1. bcc Mo with interstitial O at its asymmetric 48.9° Σ51 grain boundary (1 -4 0)/(-10 -2 7), site at rank 1 of 121 in descending stability according to a machine-learned interatomic potential, solute atoms per area 0.81 nm⁻²: LAK + Landauer transport (remark: the same calculation in r2SCAN missed its lab check on pure metals' clean boundaries) increase in resistance-area product over the clean boundary 0.060 fΩ m², area-specific resistance 1.13 fΩ m², 1 − T̄ for electrons incident from the (1 -4 0) grain (T̄ = mean transmission probability) 57.8 %, 1 − T̄ for electrons incident from the (-10 -2 7) grain (T̄ = mean transmission probability) 55.8 %, conductance per area from the Landauer formula 0.5045 ×10¹⁵ S/m²
2. amorphous InGaZnO4 of low density (4.75 g/cm³), O atom (bonded to 1 In, 1 Ga and 1 Zn; 3.90 Å from the defect) at an O vacancy holding one H (charge -1; as H on metal; the missing O was bonded to 2 In, 1 Ga and 1 Zn; nearest metals Ga at 1.7 Å, Zn at 2.6 Å, In at 2.6 Å, In at 3.0 Å and Zn at 3.4 Å): r2SCAN meta-GGA (remark: such values missed their lab check; a learned potential made the glass; it may ionize in a larger cell; metals trap two of the electrons, and in HSE06 such forms are almost never as stable as charge +1; includes a lasting rearrangement of the glass; the sign means little, as η is near 1) NQCC C_Q for ¹⁷O 3.80 MHz, electric field gradient asymmetry parameter 0.96
3. isolated neutral Sr–Xe diatomic system, vs. E_cm, classical scattering on the repulsive part of V(r), lowest state found: scalar-relativistic LDA (remark: not checked against measurements) momentum-transfer cross section at 100 eV 6.11 Å², momentum-transfer cross section at 300 eV 3.60 Å², momentum-transfer cross section at 1000 eV 1.90 Å², momentum-transfer cross section at 3000 eV 1.00 Å²
4. Si, substitutional magnesium dopant (Mg(Si)), +1 charge state, T_d symmetry: r2SCAN meta-GGA Mg–Si separation averaged over 4 neighbours of the defect's magnesium atom (64-site supercell, single-k-point sampling) 2.604 Å, total magnetic moment (spin contribution) 3 Bohr magnetons